DFT results

[r2SCAN+U] K3U4O12 (space group C2/m): density = 5.82 g/cm³, energy above competing phases = 55 meV/atom
[r2SCAN meta-GGA] Mn2TiWO6 (space group R3): density = 6.65 g/cm³, cohesive energy = 5.94 eV/atom, states at Fermi level = 0.239 per eV per atom
[r2SCAN meta-GGA] Nb4CoP (space group P4/mcc): density = 8.18 g/cm³, energy above competing phases = 74 meV/atom, cohesive energy = 6.09 eV/atom, states at Fermi level = 0.76 per eV per atom [experiment: density = 8.2 g/cm³ (Nb4CoSi type, X-ray density, X-ray diffraction)]
[r2SCAN meta-GGA] KNaLaNbO5 (space group P4/nmm): density = 4.47 g/cm³, energy above competing phases = -23 meV/atom, cohesive energy = 5.87 eV/atom
[DFT (PBE)] T′-La2PdO4 (space group I4/mmm), treated as non-magnetic: density = 7.03 g/cm³, cohesive energy = 6.08 eV/atom, states at Fermi level = 0.50 per eV per atom [experiment: La2PdO4 (I4/mmm): density = 7.177 g/cm³ (powder, X-ray)]
[r2SCAN+U] NbSbO4 (space group Cc): density = 5.62 g/cm³, energy above competing phases = 5 meV/atom [experiment: NbSbO4 (stibiocolumbite, Pna21): density = 5.68 g/cm³]
[r2SCAN meta-GGA] Ca5Ge3H (space group I4/mcm): density = 3.24 g/cm³, energy above competing phases = -13 meV/atom, cohesive energy = 3.45 eV/atom, states at Fermi level = 0.45 per eV per atom
[r2SCAN meta-GGA] NaBF4 (space group P-43m): density = 2.50 g/cm³, energy above competing phases = 51 meV/atom, cohesive energy = 4.92 eV/atom [experiment: NaBF4 (orthorhombic, Cmcm): density = 2.47 g/cm³]
[DFT (PBE)] CsTi2Cl9 (space group R3m), no spin: density = 1.99 g/cm³, cohesive energy = 3.75 eV/atom
[r2SCAN+U] RbVWCl6 (space group P3m1): density = 3.28 g/cm³, energy above competing phases = 15 meV/atom
[r2SCAN meta-GGA] Sr2NbMoO6 (space group P21/c): density = 5.89 g/cm³, energy above competing phases = 1 meV/atom, cohesive energy = 6.19 eV/atom
[r2SCAN meta-GGA] Ca3V2N5 (space group I4/mmm): density = 3.60 g/cm³, energy above competing phases = 161 meV/atom, cohesive energy = 5.20 eV/atom, states at Fermi level = 0.34 per eV per atom
[r2SCAN+U] rock-salt MnO: density = 5.36 g/cm³, energy above competing phases = 6 meV/atom [experiment: density = 5.46 g/cm³ (298 K)]
[r2SCAN+U] Ba2CrTcO6 (space group Fm-3m): density = 6.82 g/cm³, energy above competing phases = 3 meV/atom, states at Fermi level = 0.37 per eV per atom
[r2SCAN meta-GGA] Pa2Rh6B (space group P4/mmm): density = 13.07 g/cm³, energy above competing phases = 31 meV/atom, cohesive energy = 6.68 eV/atom, states at Fermi level = 0.52 per eV per atom
[r2SCAN+rVV10] CoO(OH) (space group Pna21): density = 5.66 g/cm³, cohesive energy = 4.54 eV/atom [experiment: CoO(OH) (R-3m): density = 4.72 g/cm³]
[r2SCAN meta-GGA] Sc2Ni2Si (space group Fdd2): density = 5.08 g/cm³, energy above competing phases = 34 meV/atom, cohesive energy = 5.11 eV/atom, states at Fermi level = 0.51 per eV per atom
[r2SCAN meta-GGA] PbHgO2 (space group C2/c), treated as non-magnetic: density = 9.72 g/cm³, cohesive energy = 3.04 eV/atom
[r2SCAN+rVV10] FrPbI3 (space group Cmcm): density = 5.88 g/cm³, energy above competing phases = 15 meV/atom
[r2SCAN meta-GGA] SrMn2O4 (space group Cmmm): density = 5.08 g/cm³, cohesive energy = 5.09 eV/atom
[r2SCAN meta-GGA] MnTaAsO2 (space group Cmcm): density = 7.54 g/cm³, energy above competing phases = 121 meV/atom, cohesive energy = 5.76 eV/atom, states at Fermi level = 0.03 per eV per atom
[r2SCAN+rVV10] Cs2AgTaS4 (space group F222): density = 4.49 g/cm³, energy above competing phases = 6 meV/atom, cohesive energy = 4.42 eV/atom
[r2SCAN meta-GGA] Li2BeTiO4 (space group Pc): density = 2.89 g/cm³, energy above competing phases = 55 meV/atom, cohesive energy = 5.72 eV/atom
[r2SCAN meta-GGA] Ca2AuBi (space group P21/m): density = 7.07 g/cm³, energy above competing phases = 4 meV/atom, cohesive energy = 3.44 eV/atom
[r2SCAN+rVV10] YOsIrSi (space group F-43m): density = 13.10 g/cm³, energy above competing phases = 586 meV/atom, cohesive energy = 6.61 eV/atom
[DFT (PBE)] LiHF2 (space group I-42d): density = 1.71 g/cm³, energy above competing phases = 8 meV/atom, cohesive energy = 3.86 eV/atom [experiment: LiHF2 (R-3m): density = 2.22 g/cm³]
[r2SCAN meta-GGA] half-Heusler LiZnAs: density = 4.75 g/cm³, energy above competing phases = -123 meV/atom, cohesive energy = 2.60 eV/atom [experiment: density = 4.58 g/cm³ (zincblende)]
[r2SCAN meta-GGA] KLiV2O6 (space group C2/c): density = 2.93 g/cm³, energy above competing phases = 9 meV/atom, cohesive energy = 5.42 eV/atom
[r2SCAN meta-GGA] RuRh3B4 (space group P-6m2): density = 9.28 g/cm³, energy above competing phases = 24 meV/atom, cohesive energy = 6.31 eV/atom, states at Fermi level = 0.18 per eV per atom
[r2SCAN+rVV10] K2TiS3 (space group Cmcm): density = 2.37 g/cm³, energy above competing phases = -36 meV/atom, cohesive energy = 4.27 eV/atom
[DFT (PBEsol)] Ti3O (space group P6/mmm): density = 5.01 g/cm³, states at Fermi level = 0.15 per eV per atom
[r2SCAN meta-GGA] Th3HfO8 (space group Cmmm): density = 10.15 g/cm³, energy above competing phases = 102 meV/atom, cohesive energy = 7.90 eV/atom